{"formula": "yttrium scandate (YScO3)", "sg": "R-3", "case": "neutral vacancy on the scandium sublattice (VSc), 40-atom cell, from the pure elements", "xc": "r2SCAN", "formation enthalpy [eV]": 14.27}
{"formula": "ordered Cd0.4Hg0.2Zn0.4S", "sg": "Cm", "case": "neutral vacancy on the zinc sublattice (VZn) (site 2 of 2), 30-atom cell, from the pure elements", "xc": "PET-OMat-S (machine-learned potential)", "formation enthalpy [eV]": 3.99}
{"formula": "Zr4C3P", "sg": "R-3m", "case": "neutral vacancy on the zirconium sublattice (VZr) (3-fold site), 32-atom cell, from the pure elements", "xc": "vdW-DF3-opt1", "remark": "doubtful: it includes the strain energy of another functional's geometry", "formation enthalpy [eV]": 6.77}
{"formula": "L12 Cu3Ag", "sg": "Pm-3m", "case": "neutral silver-on-copper antisite (AgCu), 32-atom cell, Ag-rich", "xc": "r²SCAN+rVV10", "remark": "doubtful: it includes the strain energy of another functional's geometry", "formation enthalpy [eV]": 0.30}